Relaxed structures from a DFT study of SiH2I adsorbed on Si-terminated NbSi2(10-12) precovered with 6.5 Br per nm²

They can include metastable forms and reference structures, such as a clean host or a free molecule. Learned potentials proposed many of the starting structures, and made any amorphous part.

A slab (Br10H2INb27Si61), relaxed in rev-vdW-DF2 with the first 45 atoms held:
101
Lattice="14.3393 0 0 -4.658 10.7008 0 0 0 25" pbc="T T F"
Si 10.837 1.617 6
Si 6.56 2.243 6.037
Si -0.275 5.184 6
Si 9.787 5.81 6.037
Si 2.952 8.751 6
Si -1.325 9.377 6.037
Si 13.782 0.504 6.487
Si 2.67 4.071 6.487
Si 5.897 7.638 6.487
Nb 8.364 0.541 6.881
Si 4.105 1.081 6.863
Nb 11.592 4.108 6.881
Si 7.332 4.648 6.863
Nb 0.479 7.674 6.881
Si 10.559 8.215 6.863
Nb 0.284 2.986 7.313
Nb 3.511 6.553 7.313
Nb 6.738 10.12 7.313
Nb 1.702 0.082 7.744
Nb 4.929 3.648 7.744
Nb 8.156 7.215 7.744
Si 9.119 3.031 7.763
Si -1.993 6.598 7.763
Si 1.234 10.165 7.763
Si 12.238 1.901 8.138
Si 1.126 5.468 8.138
Si 4.353 9.035 8.138
Si 6.803 2.023 8.588
Si 2.526 2.649 8.626
Si 10.03 5.59 8.588
Si 5.753 6.216 8.626
Si -1.082 9.157 8.588
Si 8.981 9.783 8.626
Si 9.748 0.911 9.076
Si -1.364 4.478 9.076
Si 1.863 8.045 9.076
Nb 4.331 0.947 9.47
Si 0.071 1.487 9.451
Nb 7.558 4.514 9.47
Si 3.298 5.054 9.451
Nb 10.785 8.081 9.47
Si 6.525 8.621 9.451
Nb 10.589 3.393 9.901
Nb -0.523 6.96 9.901
Nb 2.704 10.526 9.901
Nb 12.015 0.491 10.299
Nb 0.889 4.058 10.272
Si 8.311 7.003 10.313
Nb 4.116 7.657 10.343
Si -2.799 10.56 10.324
Si 5.096 3.448 10.355
Si 8.224 2.272 10.726
Si 11.433 5.864 10.702
Si 0.276 9.433 10.684
Si 12.843 3.054 11.132
Si 4.982 10.257 11.122
Si 2.696 2.419 11.216
Si 5.853 5.963 11.218
Si 1.733 6.641 11.2
Si 9.186 9.562 11.262
Si -2.188 8.456 11.746
Si 5.741 1.312 11.797
Si 8.959 4.855 11.757
Nb 6.805 8.558 11.94
Nb 0.291 1.376 11.989
Nb 3.454 4.938 12.033
Si 2.407 8.972 12.026
Si 10.48 1.847 12.121
Si -0.696 5.399 12.184
Nb 3.343 0.217 12.408
Nb 9.774 7.321 12.42
Nb 6.586 3.745 12.525
Nb 11.226 4.346 12.82
Nb 0.045 7.936 12.829
Si 12.336 0.358 12.901
Nb 8.065 0.714 12.867
Si 1.094 3.763 12.866
Si 4.519 8.526 13
Si 4.184 2.765 13.126
Si 7.437 6.298 13.063
Si -3.683 9.858 13.271
Si 8.913 3.056 13.516
Si -2.304 6.693 13.518
Si 0.992 10.213 13.516
Si -1.213 2.795 13.739
Si 1.421 5.955 13.823
Si 5.671 10.377 14.04
Br 4.034 6.466 14.32
Br 3.292 1.535 14.904
Br 8.578 7.027 15.008
Br 6.258 3.93 15.172
Br 6.877 0.287 15.335
Br 10.12 3.869 15.32
Br -1.177 7.685 15.302
Br -3.958 9.919 15.546
Br -1.002 2.346 15.97
Br 1.326 5.192 16.002
Si 6.107 9.773 16.287
H 5.478 8.447 16.577
H 7.561 9.737 16.601
I 9.727 0.71 17.827

A slab (Br10H2INb27Si61), relaxed in rev-vdW-DF2 with the first 45 atoms held:
101
Lattice="14.3393 0 0 -4.658 10.7008 0 0 0 25" pbc="T T F"
Si 10.837 1.617 6
Si 6.56 2.243 6.037
Si -0.275 5.184 6
Si 9.787 5.81 6.037
Si 2.952 8.751 6
Si -1.325 9.377 6.037
Si 13.782 0.504 6.487
Si 2.67 4.071 6.487
Si 5.897 7.638 6.487
Nb 8.364 0.541 6.881
Si 4.105 1.081 6.863
Nb 11.592 4.108 6.881
Si 7.332 4.648 6.863
Nb 0.479 7.674 6.881
Si 10.559 8.215 6.863
Nb 0.284 2.986 7.313
Nb 3.511 6.553 7.313
Nb 6.738 10.12 7.313
Nb 1.702 0.082 7.744
Nb 4.929 3.648 7.744
Nb 8.156 7.215 7.744
Si 9.119 3.031 7.763
Si -1.993 6.598 7.763
Si 1.234 10.165 7.763
Si 12.238 1.901 8.138
Si 1.126 5.468 8.138
Si 4.353 9.035 8.138
Si 6.803 2.023 8.588
Si 2.526 2.649 8.626
Si 10.03 5.59 8.588
Si 5.753 6.216 8.626
Si -1.082 9.157 8.588
Si 8.981 9.783 8.626
Si 9.748 0.911 9.076
Si -1.364 4.478 9.076
Si 1.863 8.045 9.076
Nb 4.331 0.947 9.47
Si 0.071 1.487 9.451
Nb 7.558 4.514 9.47
Si 3.298 5.054 9.451
Nb 10.785 8.081 9.47
Si 6.525 8.621 9.451
Nb 10.589 3.393 9.901
Nb -0.523 6.96 9.901
Nb 2.704 10.526 9.901
Nb 12.01 0.49 10.273
Si 5.087 3.427 10.331
Nb 0.896 4.071 10.338
Si 8.341 6.997 10.339
Nb 4.128 7.627 10.28
Si -2.813 10.587 10.341
Si 8.21 2.309 10.705
Si 11.378 5.866 10.716
Si 0.33 9.416 10.7
Si 1.758 6.669 11.115
Si 4.963 10.206 11.124
Si 12.847 3.072 11.216
Si 5.953 5.967 11.198
Si 2.676 2.426 11.271
Si 9.204 9.572 11.285
Si 5.731 1.326 11.732
Si 8.953 4.864 11.824
Si -2.159 8.483 11.754
Nb 0.246 1.379 12.027
Nb 3.568 4.991 11.97
Si -0.838 5.452 12.048
Nb 6.728 8.514 11.978
Si 2.597 8.981 12.098
Si 10.391 1.848 12.196
Nb 3.375 0.199 12.42
Nb 6.603 3.762 12.426
Nb 9.804 7.348 12.497
Nb 7.99 0.791 12.799
Nb 0.162 7.898 12.829
Si 12.18 0.155 12.854
Nb 11.213 4.392 12.891
Si 4.433 7.485 12.868
Si 1.252 4.838 12.961
Si 4.243 2.771 13.109
Si 7.431 6.335 13.099
Si -3.649 9.921 13.264
Si 1.05 10.213 13.448
Si -2.268 6.749 13.608
Si 8.897 3.06 13.731
Si 5.17 9.852 13.726
Si 12.456 2.272 13.809
Si 2.363 6.792 13.919
Br 0.655 2.96 14.366
H 9.361 7.306 14.457
Br 6.479 5.183 14.89
Si 9.517 8.834 14.944
Br 3.538 1.427 14.95
H 8.11 9.272 15.123
Br 6.859 0.273 15.312
Br -0.956 7.857 15.269
Br 11.572 5.01 15.491
Br 5.436 9.239 15.921
Br 12.39 1.539 15.991
Br 8.945 2.95 16.023
Br 2.703 6.273 16.108
I 10.352 8.588 17.253

A slab (Br10H2INb27Si61), relaxed in rev-vdW-DF2 with the first 45 atoms held:
101
Lattice="14.3393 0 0 -4.658 10.7008 0 0 0 25" pbc="T T F"
Si 10.837 1.617 6
Si 6.56 2.243 6.037
Si -0.275 5.184 6
Si 9.787 5.81 6.037
Si 2.952 8.751 6
Si -1.325 9.377 6.037
Si 13.782 0.504 6.487
Si 2.67 4.071 6.487
Si 5.897 7.638 6.487
Nb 8.364 0.541 6.881
Si 4.105 1.081 6.863
Nb 11.592 4.108 6.881
Si 7.332 4.648 6.863
Nb 0.479 7.674 6.881
Si 10.559 8.215 6.863
Nb 0.284 2.986 7.313
Nb 3.511 6.553 7.313
Nb 6.738 10.12 7.313
Nb 1.702 0.082 7.744
Nb 4.929 3.648 7.744
Nb 8.156 7.215 7.744
Si 9.119 3.031 7.763
Si -1.993 6.598 7.763
Si 1.234 10.165 7.763
Si 12.238 1.901 8.138
Si 1.126 5.468 8.138
Si 4.353 9.035 8.138
Si 6.803 2.023 8.588
Si 2.526 2.649 8.626
Si 10.03 5.59 8.588
Si 5.753 6.216 8.626
Si -1.082 9.157 8.588
Si 8.981 9.783 8.626
Si 9.748 0.911 9.076
Si -1.364 4.478 9.076
Si 1.863 8.045 9.076
Nb 4.331 0.947 9.47
Si 0.071 1.487 9.451
Nb 7.558 4.514 9.47
Si 3.298 5.054 9.451
Nb 10.785 8.081 9.47
Si 6.525 8.621 9.451
Nb 10.589 3.393 9.901
Nb -0.523 6.96 9.901
Nb 2.704 10.526 9.901
Nb 12.013 0.487 10.288
Si 5.063 3.417 10.306
Nb 0.894 4.081 10.341
Si 8.331 7.038 10.32
Nb 4.125 7.633 10.295
Si -2.814 10.581 10.351
Si 8.21 2.288 10.685
Si 11.401 5.874 10.676
Si 0.328 9.41 10.713
Si 5.9 5.951 11.147
Si 1.746 6.688 11.121
Si 4.967 10.175 11.131
Si 12.852 3.055 11.216
Si 2.658 2.421 11.252
Si 9.254 9.607 11.283
Si 5.729 1.305 11.734
Si 8.971 4.848 11.692
Si -2.17 8.483 11.789
Nb 0.259 1.353 12.042
Nb 3.552 4.993 11.958
Si -0.846 5.424 12.028
Si 10.404 1.857 12.134
Nb 6.776 8.525 12.096
Si 2.594 8.992 12.119
Nb 3.384 0.199 12.414
Nb 6.565 3.752 12.37
Nb 9.753 7.349 12.44
Nb 7.987 0.798 12.82
Nb 11.159 4.393 12.82
Si 12.163 0.327 12.886
Si 4.45 7.527 12.897
Nb 0.153 7.864 12.863
Si 1.253 4.957 12.979
Si 7.381 6.173 12.99
Si 4.233 2.775 13.053
Si -3.539 9.893 13.397
Si 8.833 3.124 13.493
Si -2.291 6.696 13.529
Si 1.028 10.201 13.487
Si 5.247 10.031 13.765
Si 12.489 2.464 13.92
Si 2.416 6.853 13.956
Br 0.633 2.912 14.356
Br 8.207 8.274 14.476
Br 3.582 1.572 14.92
Br 6.335 5.111 14.855
Br 6.867 0.354 15.325
Br 9.817 4.286 15.271
Br -0.955 7.387 15.322
Si -3.726 9.585 15.817
Br 5.405 9.47 15.989
Br 12.24 1.822 16.119
Br 2.734 6.38 16.155
H 10.447 8.141 16.156
H 9.45 10.38 16.295
I -1.99 10.248 17.515

A slab (Br10H2INb27Si61), relaxed in rev-vdW-DF2 with the first 45 atoms held:
101
Lattice="14.3393 0 0 -4.658 10.7008 0 0 0 25" pbc="T T F"
Si 10.837 1.617 6
Si 6.56 2.243 6.037
Si -0.275 5.184 6
Si 9.787 5.81 6.037
Si 2.952 8.751 6
Si -1.325 9.377 6.037
Si 13.782 0.504 6.487
Si 2.67 4.071 6.487
Si 5.897 7.638 6.487
Nb 8.364 0.541 6.881
Si 4.105 1.081 6.863
Nb 11.592 4.108 6.881
Si 7.332 4.648 6.863
Nb 0.479 7.674 6.881
Si 10.559 8.215 6.863
Nb 0.284 2.986 7.313
Nb 3.511 6.553 7.313
Nb 6.738 10.12 7.313
Nb 1.702 0.082 7.744
Nb 4.929 3.648 7.744
Nb 8.156 7.215 7.744
Si 9.119 3.031 7.763
Si -1.993 6.598 7.763
Si 1.234 10.165 7.763
Si 12.238 1.901 8.138
Si 1.126 5.468 8.138
Si 4.353 9.035 8.138
Si 6.803 2.023 8.588
Si 2.526 2.649 8.626
Si 10.03 5.59 8.588
Si 5.753 6.216 8.626
Si -1.082 9.157 8.588
Si 8.981 9.783 8.626
Si 9.748 0.911 9.076
Si -1.364 4.478 9.076
Si 1.863 8.045 9.076
Nb 4.331 0.947 9.47
Si 0.071 1.487 9.451
Nb 7.558 4.514 9.47
Si 3.298 5.054 9.451
Nb 10.785 8.081 9.47
Si 6.525 8.621 9.451
Nb 10.589 3.393 9.901
Nb -0.523 6.96 9.901
Nb 2.704 10.526 9.901
Nb 12.001 0.519 10.342
Si 5.088 3.406 10.331
Nb 0.903 4.057 10.301
Si 8.296 7.013 10.331
Nb 4.12 7.633 10.267
Si -2.79 10.593 10.313
Si 8.162 2.293 10.693
Si 11.452 5.841 10.695
Si 0.343 9.42 10.7
Si 12.879 3.086 11.109
Si 1.74 6.634 11.136
Si 2.78 2.441 11.168
Si 5.929 6 11.224
Si 9.064 9.521 11.219
Si 4.957 10.227 11.215
Si 8.97 4.897 11.722
Si -2.105 8.407 11.703
Si 5.739 1.291 11.773
Si 10.289 1.868 12.039
Nb 3.506 4.931 12.008
Nb 6.671 8.517 12.031
Nb 0.394 1.437 12.073
Si -0.651 5.449 12.07
Si 2.489 9.003 12.224
Nb 3.32 0.216 12.407
Nb 6.587 3.812 12.397
Nb 9.842 7.3 12.394
Nb 11.267 4.324 12.831
Si 4.308 7.282 12.837
Nb 0.121 7.947 12.832
Nb 7.962 0.866 12.923
Si 1.164 4.04 12.901
Si 12.381 1.326 12.995
Si -3.676 9.759 12.959
Si 7.469 6.354 13.113
Si 4.262 2.733 13.157
Si 8.859 3.191 13.503
Si -2.171 6.627 13.476
Si 0.904 10.323 13.701
Si 2.007 6.349 13.756
Si 4.559 9.416 13.762
Si -0.893 3.352 13.933
Br 1.875 1.312 14.434
Br 7.088 10.085 14.372
Br 6.547 5.155 14.908
Br 10.03 8.566 14.921
Br 10.076 4.109 15.281
Br -0.984 7.362 15.356
Br 8.198 1.218 15.551
Br 2.31 5.653 15.931
Br 4.37 8.613 15.915
Si 5.108 0.051 15.976
Br -0.667 2.971 16.167
I 4.659 2.506 16.334
H -0.892 10.182 16.302
H 1.417 10.322 17.025

A slab (Br10H2INb27Si61), relaxed in rev-vdW-DF2 with the first 45 atoms held:
101
Lattice="14.3393 0 0 -4.658 10.7008 0 0 0 25" pbc="T T F"
Si 10.837 1.617 6
Si 6.56 2.243 6.037
Si -0.275 5.184 6
Si 9.787 5.81 6.037
Si 2.952 8.751 6
Si -1.325 9.377 6.037
Si 13.782 0.504 6.487
Si 2.67 4.071 6.487
Si 5.897 7.638 6.487
Nb 8.364 0.541 6.881
Si 4.105 1.081 6.863
Nb 11.592 4.108 6.881
Si 7.332 4.648 6.863
Nb 0.479 7.674 6.881
Si 10.559 8.215 6.863
Nb 0.284 2.986 7.313
Nb 3.511 6.553 7.313
Nb 6.738 10.12 7.313
Nb 1.702 0.082 7.744
Nb 4.929 3.648 7.744
Nb 8.156 7.215 7.744
Si 9.119 3.031 7.763
Si -1.993 6.598 7.763
Si 1.234 10.165 7.763
Si 12.238 1.901 8.138
Si 1.126 5.468 8.138
Si 4.353 9.035 8.138
Si 6.803 2.023 8.588
Si 2.526 2.649 8.626
Si 10.03 5.59 8.588
Si 5.753 6.216 8.626
Si -1.082 9.157 8.588
Si 8.981 9.783 8.626
Si 9.748 0.911 9.076
Si -1.364 4.478 9.076
Si 1.863 8.045 9.076
Nb 4.331 0.947 9.47
Si 0.071 1.487 9.451
Nb 7.558 4.514 9.47
Si 3.298 5.054 9.451
Nb 10.785 8.081 9.47
Si 6.525 8.621 9.451
Nb 10.589 3.393 9.901
Nb -0.523 6.96 9.901
Nb 2.704 10.526 9.901
Nb 12.015 0.494 10.287
Si 5.075 3.429 10.315
Nb 0.891 4.065 10.335
Si 8.342 7.017 10.343
Nb 4.121 7.625 10.28
Si -2.819 10.584 10.34
Si 8.209 2.304 10.693
Si 11.378 5.849 10.749
Si 0.331 9.419 10.698
Si 1.741 6.668 11.135
Si 4.966 10.196 11.126
Si 12.841 3.091 11.25
Si 5.95 5.98 11.187
Si 2.668 2.415 11.254
Si 9.21 9.553 11.28
Si 5.742 1.333 11.723
Si -2.167 8.5 11.71
Si 8.978 4.883 11.763
Nb 0.235 1.366 12.027
Nb 3.557 4.992 11.967
Si -0.819 5.474 12.033
Nb 6.721 8.498 11.98
Si 10.422 1.823 12.138
Si 2.601 8.975 12.101
Nb 3.382 0.203 12.411
Nb 6.568 3.785 12.398
Nb 9.802 7.338 12.532
Nb 8.009 0.783 12.811
Nb 0.126 7.944 12.83
Si 12.197 0.093 12.864
Si 4.4 7.453 12.88
Nb 11.219 4.377 13.022
Si 1.243 4.706 12.95
Si 4.231 2.766 13.086
Si 7.424 6.317 13.109
Si -3.651 9.912 13.272
Si 1.075 10.242 13.435
Si 8.803 3.088 13.468
Si -2.213 6.841 13.649
Si 5.142 9.79 13.727
Si 12.395 2.177 13.815
Si 2.293 6.737 13.905
Br 0.71 2.821 14.341
H 9.272 7.31 14.439
Br 6.359 5.154 14.877
Si 9.498 8.828 14.946
Br 3.603 1.433 14.955
H 8.111 9.325 15.141
Br -1.07 8.335 15.249
Br 6.907 0.305 15.322
Br -1.653 5.102 15.328
Br 9.641 4.048 15.365
Br 5.429 9.194 15.928
Br 12.33 1.579 16.043
Br 2.638 6.201 16.096
I 10.248 8.353 17.255

A slab (Br10H2INb27Si61), relaxed in rev-vdW-DF2 with the first 45 atoms held:
101
Lattice="14.3393 0 0 -4.658 10.7008 0 0 0 25" pbc="T T F"
Si 10.837 1.617 6
Si 6.56 2.243 6.037
Si -0.275 5.184 6
Si 9.787 5.81 6.037
Si 2.952 8.751 6
Si -1.325 9.377 6.037
Si 13.782 0.504 6.487
Si 2.67 4.071 6.487
Si 5.897 7.638 6.487
Nb 8.364 0.541 6.881
Si 4.105 1.081 6.863
Nb 11.592 4.108 6.881
Si 7.332 4.648 6.863
Nb 0.479 7.674 6.881
Si 10.559 8.215 6.863
Nb 0.284 2.986 7.313
Nb 3.511 6.553 7.313
Nb 6.738 10.12 7.313
Nb 1.702 0.082 7.744
Nb 4.929 3.648 7.744
Nb 8.156 7.215 7.744
Si 9.119 3.031 7.763
Si -1.993 6.598 7.763
Si 1.234 10.165 7.763
Si 12.238 1.901 8.138
Si 1.126 5.468 8.138
Si 4.353 9.035 8.138
Si 6.803 2.023 8.588
Si 2.526 2.649 8.626
Si 10.03 5.59 8.588
Si 5.753 6.216 8.626
Si -1.082 9.157 8.588
Si 8.981 9.783 8.626
Si 9.748 0.911 9.076
Si -1.364 4.478 9.076
Si 1.863 8.045 9.076
Nb 4.331 0.947 9.47
Si 0.071 1.487 9.451
Nb 7.558 4.514 9.47
Si 3.298 5.054 9.451
Nb 10.785 8.081 9.47
Si 6.525 8.621 9.451
Nb 10.589 3.393 9.901
Nb -0.523 6.96 9.901
Nb 2.704 10.526 9.901
Nb 12.013 0.496 10.301
Nb 0.879 4.061 10.273
Si 8.301 6.976 10.319
Nb 4.127 7.648 10.345
Si -2.798 10.58 10.318
Si 5.106 3.469 10.373
Si 8.235 2.295 10.745
Si 11.434 5.844 10.712
Si 0.291 9.43 10.688
Si 12.846 3.052 11.13
Si 4.984 10.248 11.126
Si 2.706 2.437 11.216
Si 5.916 5.948 11.233
Si 1.738 6.657 11.218
Si 9.187 9.547 11.238
Si 8.962 4.829 11.611
Si -2.153 8.53 11.699
Si 5.743 1.376 11.777
Nb 0.28 1.369 11.987
Nb 3.462 4.936 12.041
Nb 6.814 8.557 11.965
Si 2.423 8.999 12.048
Si 10.44 1.906 12.198
Si -0.684 5.388 12.151
Nb 3.348 0.247 12.404
Nb 9.83 7.279 12.424
Nb 6.676 3.761 12.567
Si 12.299 0.323 12.889
Nb 8.06 0.769 12.851
Si 1.092 3.697 12.863
Nb 11.192 4.455 12.932
Nb 0.071 7.984 12.922
Si 4.505 8.35 12.961
Si 7.367 6.353 13.139
Si 4.179 2.808 13.231
Si -3.691 9.842 13.236
Si -2.169 6.808 13.504
Si 0.996 10.306 13.497
Si 12.96 2.595 13.706
Si 8.984 3.094 13.831
Si 1.37 5.854 13.799
Si 5.581 10.293 13.931
H 9.818 7.27 14.322
Si 9.27 5.652 14.388
Br 4.043 6.455 14.356
Br 3.121 1.44 14.883
Br 5.852 3.607 15.126
Br 6.904 0.295 15.301
Br -3.879 9.65 15.51
Br -0.097 8.337 15.555
I 11.96 5.411 15.688
H 8.876 5.719 15.828
Br 13.321 2.087 15.899
Br 1.384 5.042 15.962
Br 9.365 2.656 16.083
Br 5.979 9.669 16.078

A slab (Br10Nb27Si60), relaxed in rev-vdW-DF2 with the first 45 atoms held:
97
Lattice="14.3393 0 0 -4.658 10.7008 0 0 0 25" pbc="T T F"
Si 10.837 1.617 6
Si 6.56 2.243 6.037
Si -0.275 5.184 6
Si 9.787 5.81 6.037
Si 2.952 8.751 6
Si -1.325 9.377 6.037
Si 13.782 0.504 6.487
Si 2.67 4.071 6.487
Si 5.897 7.638 6.487
Nb 8.364 0.541 6.881
Si 4.105 1.081 6.863
Nb 11.592 4.108 6.881
Si 7.332 4.648 6.863
Nb 0.479 7.674 6.881
Si 10.559 8.215 6.863
Nb 0.284 2.986 7.313
Nb 3.511 6.553 7.313
Nb 6.738 10.12 7.313
Nb 1.702 0.082 7.744
Nb 4.929 3.648 7.744
Nb 8.156 7.215 7.744
Si 9.119 3.031 7.763
Si -1.993 6.598 7.763
Si 1.234 10.165 7.763
Si 12.238 1.901 8.138
Si 1.126 5.468 8.138
Si 4.353 9.035 8.138
Si 6.803 2.023 8.588
Si 2.526 2.649 8.626
Si 10.03 5.59 8.588
Si 5.753 6.216 8.626
Si -1.082 9.157 8.588
Si 8.981 9.783 8.626
Si 9.748 0.911 9.076
Si -1.364 4.478 9.076
Si 1.863 8.045 9.076
Nb 4.331 0.947 9.47
Si 0.071 1.487 9.451
Nb 7.558 4.514 9.47
Si 3.298 5.054 9.451
Nb 10.785 8.081 9.47
Si 6.525 8.621 9.451
Nb 10.589 3.393 9.901
Nb -0.523 6.96 9.901
Nb 2.704 10.526 9.901
Nb 12.016 0.494 10.291
Nb 0.891 4.062 10.278
Si 8.326 7.001 10.301
Nb 4.114 7.632 10.33
Si -2.796 10.561 10.322
Si 5.094 3.442 10.35
Si 8.226 2.284 10.71
Si 11.434 5.87 10.699
Si 0.289 9.426 10.688
Si 12.843 3.063 11.137
Si 4.959 10.216 11.139
Si 2.691 2.417 11.214
Si 5.859 5.947 11.196
Si 1.724 6.645 11.197
Si 9.184 9.564 11.257
Si 8.969 4.858 11.742
Si -2.183 8.456 11.74
Si 5.715 1.317 11.763
Nb 0.286 1.377 11.984
Nb 3.453 4.941 12.042
Nb 6.803 8.55 11.95
Si 10.492 1.878 12.128
Si 2.452 8.977 12.077
Si -0.697 5.401 12.18
Nb 3.338 0.215 12.409
Nb 9.771 7.322 12.411
Nb 6.584 3.747 12.517
Nb 11.229 4.363 12.823
Nb 0.049 7.938 12.833
Si 12.357 0.378 12.9
Nb 7.997 0.793 12.85
Si 1.099 3.737 12.872
Si 4.514 8.123 12.95
Si 7.44 6.277 13.045
Si 4.181 2.758 13.118
Si -3.683 9.858 13.269
Si 8.913 3.09 13.513
Si -2.305 6.707 13.514
Si 0.993 10.217 13.505
Si 5.52 10.266 13.591
Si 13.117 2.801 13.742
Si 1.355 5.912 13.812
Br 4.098 6.339 14.414
Br 3.288 1.533 14.903
Br 8.541 7.059 14.983
Br 6.28 3.9 15.182
Br 6.852 0.346 15.329
Br 10.106 3.899 15.33
Br -1.188 7.703 15.301
Br -3.997 9.925 15.542
Br -1.007 2.357 15.972
Br 1.309 5.203 16.014
